| Crystal | Case | Functional | Remark | Result |
|---|---|---|---|---|
| α-cristobalite SiO2(101) with 4.9 single silanols per nm² | etch step (*O)3SnF + HCl(g) → (*O)2SnClF···*OH (HCl adding across the Sn-O back bond; Sn in place of the reacting Si atom), 1.63 nm² cell | HSE06-D3(BJ)//r2SCAN+rVV10 | not checked against measurements | energy change on adsorption of the intact reactant (negative if bound) -0.49 eV; E_rxn (product minus isolated reactants) -1.03 eV; relative energy of the product at the best site found (separated reactants as zero) -1.20 eV |
| hydrogen-terminated silicon (111) with one Si-H bond per top-layer atom | etch step (*Si)SiHF2 + HCl(g) → *SiH + SiHClF2(g) (HCl breaking the last Si-Si back bond), in-plane cell area of 1.15 nm² | r2SCAN+rVV10 | not checked against measurements | energy change on adsorption of the intact reactant (negative if bound) -0.20 eV; net energy change from isolated reactants to isolated products -0.86 eV; relative energy of the adsorbed product state (separated reactants = 0) -1.04 eV; desorption energy E_des of the volatile product 0.18 eV |
| chlorine-terminated germanium (111) with one Ge-Cl bond per top-layer atom | etch step (*Ge)3GeCl + H2O(g) → (*Ge)2GeCl(OH) + *GeH (H2O breaking the Ge-Ge back bond), in-plane cell area of 1.25 nm² | HSE06-D3(BJ)//r2SCAN+rVV10 with a ωB97M-V cluster correction | not checked against measurements | energy change on adsorption of the intact reactant (negative if bound) -0.11 eV; E_rxn (product minus isolated reactants) 1.09 eV |
| amorphous Si3N4 with surface concentrations [F] = 4.3 nm⁻² and [NH] = 4.3 nm⁻² | etch step (*N)3SiF + CHF3(g) → (*N)2SiF2 + *N(CHF2) (CHF3 breaking the Si-N back bond), attack on the 1.73 Å bond of the Si with pre-reaction bonds to F (1.58 Å) and N (1.73, 1.77, 1.80 Å), in a cell of 1.16 nm² | rev-vdW-DF2//r2SCAN+rVV10 | not checked against measurements; one patch of a glass that a learned potential made; one site of one small amorphous model; the surface is metastable, as it has a lower form | energy change on adsorption of the intact reactant (negative if bound) -0.28 eV; relative energy of the product at the best site found (separated reactants as zero) -0.79 eV |
| otherwise H-covered 4H-SiC(000-1) | reaction BH3(g) → BH2* + H* (dissociative adsorption) at two neighbouring top atoms (bare C and bare C), 0.98 nm² cell | HSE06-D3(BJ)//r2SCAN+rVV10 | not checked against measurements | energy of adsorption before reaction, with negative values for bound states -1.09 eV; energy change on going from the separated reactants to the product -4.83 eV |